DFT results

According to HSE06, a (0001) surface slab of V2Ru (t_film ≈ 13 Å, surface ∥ parent {111}_cubic) has a density of states within about 0.2 eV of the Fermi level of 0.516 states/eV per atom. At the SG4 level, a Te_Bi^0 center (site 2 of 2) in Ba8Bi5Te [I-4] (28-atom supercell) (remark: doubtful: the average over energy may be far from the value at the Fermi level itself, and can even change the other way) shows a density of states within about 0.4 eV of the Fermi level of 0.572 states/eV per atom. At the HSE06 level, a Cl_O center (next to 2 Ru) in Ba2TaRuO6 [Cmmm] (1 out of 18) shows a substitution energy of 1.57 eV. At the PBEsol level, Li4La3SbO8 [I4mm] shows a formation energy of -2.47 eV/atom. According to PET-OMat-S (machine-learned potential), Pt5NiGeSi2 [I-4m2] has a formation energy of -0.56 eV/atom. At the MACE-MPA-0 (machine-learned potential) level, Mg2ZnBN3 [P6_3/mmc] shows a shear modulus (Hill average) of 43.63 GPa, a Young's modulus (Hill average) of 114.1 GPa, an elastic constant C11 of 153.5 GPa, an elastic constant C12 of 76.69 GPa, an elastic constant C13 of 50.51 GPa and an elastic constant C33 of 232.1 GPa. According to PBEsol, Ca4Mg3 [R-3] has a bulk modulus of 24 GPa. At the v2-sregTM level, the (11-20) surface plane of Nb2WCN2 [P-6m2] (8.8 Å slab) shows a work function of 4.34 eV.